Calculated properties

Task: estimate the r2SCAN+U shifted to the HSE06 gap result for Mo2YBa3O9 (space group C2/m).
Answer: refractive index at 589 nm (along b) 2.11, refractive index at 589 nm (nearly perpendicular to the bc plane) 2.19 and refractive index at 589 nm (at 7° from c) 2.53

Q: What does r2SCAN shifted to the HSE06 gap with spin–orbit coupling give for PbTl3I5 (space group P2_12_12_1)?
A: The refractive index at 589 nm (along a) is 2.98, the refractive index at 589 nm (along b) is 3.03 and the refractive index at 589 nm (along c) is 3.04.

Task: estimate the r2SCAN+rVV10 shifted to the HSE06 gap result for C6H18FeHgN4Sb2Se5 (space group P-1).
Answer: refractive index at 589 nm (at 62° from c) 2.37, refractive index at 589 nm (at 28° from c) 2.41 and refractive index at 589 nm (at 41° from a) 2.75

Task: estimate the r2SCAN+rVV10 shifted to the HSE06 gap result for Zn2CdRb2Se4 (space group C2/m).
Answer: refractive index at 589 nm (nearly perpendicular to the ab plane) 2.38, refractive index at 589 nm (at 9° from a) 2.46 and refractive index at 589 nm (along b) 2.49

Task: estimate the r2SCAN+U shifted to the HSE06 gap result for MnBe2SrF8 (space group C2/m).
Answer: refractive index at 589 nm (along b) 1.40, refractive index at 589 nm (perpendicular to the bc plane) 1.40 and refractive index at 589 nm (along c) 1.42

Q: What does r2SCAN shifted to the HSE06 gap give for Ca11Si4O18S (space group I4/mmm)?
A: The refractive index at 589 nm (across c) is 1.77 and the refractive index at 589 nm (along c) is 1.78.
As measured, Ca11Si4O18S (jasmundite, I-4m2) has a refractive index of 1.715 (at 589 nm, in the basal plane) and a refractive index of 1.728 (at 589 nm, along c).

Q: What does r2SCAN+rVV10 shifted to the HSE06 gap give for Cs4Sb2O5 (space group Cm)?
A: The refractive index at 589 nm (at 19° from a) is 1.84, the refractive index at 589 nm (along b) is 1.91 and the refractive index at 589 nm (at 29° from c) is 1.91.

Task: estimate the r2SCAN+rVV10 shifted to the HSE06 gap result for HgRb2GeBr6 (space group R-3).
Answer: refractive index at 589 nm (across c) 2.35 and refractive index at 589 nm (along c) 2.32